formula  system  theory  vacuum work function [eV]
Zr₂Sn  (100) slab, about 8 Å thick, with Pb for the outermost Sn  DFT-HSE06  3.86